Sc3Zn3C (Fd-3m) | r2SCAN meta-GGA | permittivity at 633 nm (ε1) -3.4 | permittivity at 633 nm (ε2) 18
BaCaHfSnO6 (F-43m) | r2SCAN meta-GGA | electrons per atom (filled shells, Ba 5p) 5.9 | band centre from the valence band top (filled shells, Ba 5p) -10.28 eV | electrons per atom (filled shells, Hf 5d) 1.9 | band centre from the valence band top (filled shells, Hf 5d) -2.95 eV | electrons per atom (filled shells, Sn 5s) 0.6 | band centre from the valence band top (filled shells, Sn 5s) -6.32 eV